Computed values

## hydroxylated monoclinic HfO<sub>2</sub>(-111) surface (2.3 terminal OH/nm², 2.3 bridging OH/nm²), surface O atom (bonded to O and 3 Hf; 2.2 Å below the adsorbate-free surface's top heavy atom; one of 2 alike) beside reacted ClF3 (split into ClF2 (on Hf) and F (on Hf)), coverage 0.76 per nm²
r2SCAN on r2SCAN+rVV10 geometries results
remark: other products may be lower; less sure, as electrons probably drifted into a level that the hole pulls down
QTAIM charge of O in the presence of the core hole, including the hole's charge: -0.42 e

## alpha-quartz SiO<sub>2</sub>, P on the Si site, charge +1, atom: O with 1 P at 1.53 Å and 1 Si at 1.67 Å, 1.5 Å from the defect
r2SCAN results
net Bader charge on O in the ground state: -1.57 e
O Bader charge variation ΔQ with respect to the perfect lattice: 0.05 e

## alpha-Al2O3 (R-3c), interstitial C, charge +4
r2SCAN results
remark: metastable, as the same atoms form a lower defect
atoms-in-molecules (AIM) charge of one oxygen atom 3.0 Å from the defect's center: -1.67 e
average partial charge from Bader analysis of 4 oxygen atoms 3.1 Å away from the defect center: -1.67 e

## InGaZnO<sub>4</sub> (P2/m, monoclinic), vacancy on the O sublattice, Ga and Zn ordered in rows, charge 0, on the O site with 2 Ga at 1.88 to 2.15 Å and 2 Zn at 1.97 Å
r2SCAN results
remark: the vacancy's electrons may be shared out unevenly
average partial charge from Bader analysis of 2 oxygen atoms 3.0 Å away from the defect center: -1.28 e
average partial charge from Bader analysis of 2 oxygen atoms 3.1 Å away from the defect center: -1.30 e
average partial charge from Bader analysis of 2 oxygen atoms 3.2 Å away from the defect center: -1.30 e
atoms-in-molecules (AIM) charge of one oxygen atom 3.3 Å from the defect's center: -1.30 e
atoms-in-molecules (AIM) charge of one oxygen atom 3.4 Å from the defect's center: -1.30 e
atoms-in-molecules (AIM) charge of one oxygen atom 4.3 Å from the defect's center: -1.31 e